Simulation summary

* Si(110), with one H on each top Si atom, etch step (*Si)(*SiH)SiF2 + H2O(g) → (*SiH)SiF2(OH) + *SiH (H2O breaking the Si-Si back bond; once the site has reacted with 1 HF), 1.25 nm² cell: HSE06-D3(BJ)//r2SCAN+rVV10 (remark: r2SCAN+rVV10 missed its lab check on barriers; a higher saddle may lie on the way) forward barrier from the adsorbed state 0.85 eV, barrier height relative to the separated reactants 0.64 eV, backward activation energy E_a,b 2.04 eV
* hydroxylated (101) surface of α-cristobalite SiO2, 4.9 OH nm⁻², all single silanols, reaction O-Zr(C5H5)(NMe2)2* + O3 → O-Zr(NMe2)2(C5H5O3)* (oxidant's insertion; following O-H* + ZrCp(NMe2)3 → O-Zr(C5H5)(NMe2)2* + HNMe2; the grafted Zr is bonded to one O of the surface), in-plane supercell area 1.63 nm²: HSE06-D3(BJ)//r2SCAN+rVV10 (remark: not checked against measurements; an electron probably moves on adsorption; one determinant describes ozone poorly; the surface has already gained unpaired spins) E_a (relative to the adsorbed state) 0.95 eV